Simulation summary

When the reaction 5 Ti(CH$_{3}$CH(CH$_{3}$)O)4(g) + 9 SiH$_{2}$Cl$_{2}$(g) → Ti$_{5}$Si$_{3}$(s) + 6 SiHCl$_{3}$(g) + 20 CH$_{3}$C(CH$_{3}$)O(g) + 16 H$_{2}$(g) is calculated with r2SCAN+rVV10//rev-vdW-DF2 (remark: this method missed its lab check, putting depositions too far uphill), the electronic energy of reaction is 31.81 eV, the Gibbs reaction energy at 200 °C, all gases at 1 bar each is 8.29 eV, the Gibbs reaction energy at 300 °C, all gases at 1 bar each is 4.16 eV and the Gibbs reaction energy at 400 °C, all gases at 1 bar each is 0.03 eV.
When the step CH$_{2}$CH* → CH$_{2}$* + CH* on the tetragonal polymorph of MoSi$_{2}$, (110) facet, Mo/Si-terminated is calculated with RPBE//rev-vdW-DF2, the activation energy (E$_{a}$) relative to the adsorbed reactant state is 1.00 eV.